First-principles data

r²SCAN predicts that Zr3IrCu2 [Cmmm] has a shear modulus of 39.7 GPa, a Young's modulus of 109 GPa, a Poisson ratio of 0.37, a density of 9.38 g/cm³, a hydrostatic bulk modulus of 141 GPa and a universal anisotropy index of 0.70.
r²SCAN predicts that PtAgAu6 [No. 123] has a shear modulus of 27.3 GPa, a Young's modulus of 77.3 GPa, a Poisson ratio of 0.42, a density of 18 g/cm³, a hydrostatic bulk modulus of 159 GPa and a universal anisotropy index of 0.98.
r²SCAN gives Ta4N5 [No. 87] a shear modulus of 182 GPa, a Young's modulus of 457 GPa, a Poisson ratio of 0.26, a density of 13.1 g/cm³, a hydrostatic bulk modulus of 311 GPa and a universal anisotropy index of 0.52.
r2SCAN+rVV10 gives Al2Se2S [Imm2] a shear modulus of 23.4 GPa, a Young's modulus of 57.9 GPa, a Poisson ratio of 0.24, a density of 3.40 g/cm³, a hydrostatic bulk modulus of 35.5 GPa and a universal anisotropy index of 1.5.
r2SCAN+rVV10 gives WMo3Te6Se2 [No. 187] a shear modulus of 31.7 GPa, a Young's modulus of 76.2 GPa, a Poisson ratio of 0.20, a density of 7.94 g/cm³, a hydrostatic bulk modulus of 34.9 GPa and a universal anisotropy index of 2.4.
r²SCAN gives Pd6Cu5Ge [No. 65] a shear modulus of 42.0 GPa, a Young's modulus of 117 GPa, a Poisson ratio of 0.39, a density of 10.6 g/cm³, a hydrostatic bulk modulus of 174 GPa and a universal anisotropy index of 10.
r²SCAN predicts that HfNb2Mn3 [P4/mmm] has a shear modulus of 91.3 GPa, a Young's modulus of 238 GPa, a Poisson ratio of 0.30, a density of 10 g/cm³, a hydrostatic bulk modulus of 201 GPa and a universal anisotropy index of 0.79.
r²SCAN predicts that CrMn2B6 [No. 71] has a shear modulus of 246 GPa, a Young's modulus of 591 GPa, a Poisson ratio of 0.20, a density of 5.70 g/cm³, a hydrostatic bulk modulus of 326 GPa and a universal anisotropy index of 0.20.
r2SCAN+U predicts that Ba3Cr2MoO9 [P63/mmc] has a shear modulus of 85.4 GPa, a Young's modulus of 213 GPa, a Poisson ratio of 0.25, a density of 6.37 g/cm³, a hydrostatic bulk modulus of 140 GPa and a universal anisotropy index of 0.04.
r²SCAN predicts that Cu2CrSiS4 [No. 121] has a shear modulus of 31.3 GPa, a Young's modulus of 83.3 GPa, a Poisson ratio of 0.33, a density of 3.82 g/cm³, a hydrostatic bulk modulus of 82.1 GPa and a universal anisotropy index of 0.39.
r²SCAN predicts that NdIrIn2 [No. 63] has a shear modulus of 32.1 GPa, a Young's modulus of 86.6 GPa, a Poisson ratio of 0.35, a density of 10.3 g/cm³, a hydrostatic bulk modulus of 94.4 GPa and a universal anisotropy index of 1.7.
r²SCAN gives Ti2NbP2 [No. 127] a shear modulus of 93.5 GPa, a Young's modulus of 236 GPa, a Poisson ratio of 0.26, a density of 5.65 g/cm³, a hydrostatic bulk modulus of 165 GPa and a universal anisotropy index of 0.14.